cubic calcium difluoride (#225), point defect Au(i) by HSE06 (remark: a lower state may be missing; the guest may have taken a host atom's site; a further charge may be stable; the carriers may be the host's own; a charge may not be stable; this method missed its lab check) → max. stable charge state q 3 e
c-boron nitride, point defect Gd(B) by DD-RSH-CAM (remark: a charge may not be stable) → max. stable charge state q 2 e
B-diniobium pentoxide, point defect As(O), occupying 8f with 2 Nb neighbours at an average 1.94 Å by r2SCAN with HSE06 band edges (remark: a lower state may be missing; a further charge may be stable; this method missed its lab check) → max. stable charge state q 7 e
B3 aluminum monophosphide, point defect Rh(Al) by DD-RSH-CAM (remark: a charge may not be stable) → max. stable charge state q 2 e
t-zirconium(IV) oxide, point defect Be(Zr) by HSE06 → max. stable charge state q 4 e, minimum stable charge state -2 e
cubic InAl3As4 (#215), point defect Pt(Al), ordered alloy by r2SCAN with HSE06 band edges → max. stable charge state q 1 e, minimum stable charge state -2 e
cubic aluminium antimonide, point defect Ca(Al) by r2SCAN+rVV10 with HSE06 band edges (remark: a charge may not be stable; this method missed its lab check) → max. stable charge state q 1 e
rutile germanium(IV) oxide, point defect Ag(i) by HSE06 (remark: a further charge may be stable; a lower state may be missing; this method missed its lab check) → max. stable charge state q 3 e, minimum stable charge state 0.00 e